Calculated properties

With r²SCAN molecular dynamics, we obtain for the recoil ejection of TiO from the surface of TiN(100) after 5.6 per nm² N-to-2 O replacements on the bare surface (kick along the outward normal to the group TiO as a whole with ligands that it shared with its neighbours, which has 1 Ti-N, 3 Ti-O and 1 O-Ti bonds to the surface and whose Ti is outermost, 0.71 nm² cell at 0 K, one trajectory after a recoil of 13.4 eV) a net rise of the TiO over the first 92.98 fs of 3.53 Å and a net rise of the TiO over the first 124.52 fs of 4.02 Å.